Formula, Symmetry, System, Method, Remark, Result
tetragonal ScK2H5, No. 123, at the lattice parameters of K2AlH5, PET-OMat-S (machine-learned potential), -, bulk modulus B0 29 GPa
monoclinic Hg5SnSe3TeS2, No. 8, -, r2SCAN, -, electronic density of states near the Fermi level (within about 0.4 eV) 0.235 states/eV per atom
C9H3F2NO2S, C2/c, -, r2SCAN+D4, -, theoretical lowest direct bandgap 2.967 eV
AgInSe2, P42/m, +0.5% uniaxial strain along [100], vdW-DF2, -, harmonic mean of the directional hole effective masses 1.323 mₑ
cubic AlFeMnMo, No. 216, -, PET-OMat-S (machine-learned potential), -, volume per atom 13 A^3/atom
tetragonal Ga2HgCoSr, No. 123, -, PBEsol, -, spectral reflectance at 589 nm 56.26 %; RI at 589 nm 4.017; extinction coefficient κ (λ = 589 nm) 3.401; RI at 193 nm 0.921; extinction coefficient κ (λ = 193 nm) 1.867
orthorhombic ordered Li4Sn0.5Ge0.5O4, No. 38, strained +1.5% in shear between [010] and [001], rigid-ion Morse (force field), -, strain-induced change in total energy 0.229 meV per atom; τ 0.467 GPa
orthorhombic SnZn2PbTe4, No. 47, -, LDA, doubtful: it includes the strain energy of another functional's geometry, E_f -0.1 eV/atom
tetragonal Au2BeSiTe4, No. 121, -, HSE06, doubtful: it includes the strain energy of another functional's geometry, E_f -0.1 eV/atom
tetragonal FeSc4, No. 87, uniaxial strain ε = +3% along [001], r2SCAN, -, unit-cell parameter a 8.041 angstrom; c-axis length 3.290 angstrom; crystallographic density Dx 3.680 g/cm3; mean NN distance 2.709 angstrom; minimum distance from Fe to its nearest neighbors 2.709 angstrom; longest Fe bond length in the first coordination shell 2.709 angstrom
triclinic C6H12N2O8, No. 2, -, HSE06+D3, -, theoretical lowest direct bandgap 5.494 eV
rhombohedral Zn2Ga3Y3N2, No. 166, -, HSE06, -, E_f -0.4 eV/atom
orthorhombic Sn2Fe, No. 70, -, PBEsol, -, E_f 0.0 eV/atom
trigonal InCu3AuAg, No. 164, "P-3m1 site ordering, fraction of unlike pairs = 0%", PBEsol, -, theoretical band gap 0.0 eV
orthorhombic LiPt2Ca2, No. 71, -, HISS+SOC, -, volume per atom 21 A^3/atom
Ca4Pd3Zn, Pmm2, -, PBEsol, -, theoretical band gap 0.0 eV